With transition-state theory on rev-vdW-DF2//r2SCAN+rVV10 (no better than guessing on published processes), we obtain for the initial uptake of bis(cyclopentadienyl)dihydridomolybdenum with no inhibitor on bare W(110) versus amorphous Si3N4 with 4.3 NH2 and 4.3 NH per nm² (partial pressure of the precursor: 10 Pa) (remark: this method missed its lab check on sticking probabilities; first steps on ideal surfaces, not a film's selectivity; one patch of a glass that a learned potential made; the slab has a lower form; this approach missed its lab check on selectivity; uptake on W(110) may be too high) a log10 of the uptake rate on W(110) over that on Si3N4 (150 °C) of 21.3, a log10 of the uptake rate on W(110) over that on Si3N4 (250 °C) of 18.3 and a log10 of the uptake rate on W(110) over that on Si3N4 (350 °C) of 16.2.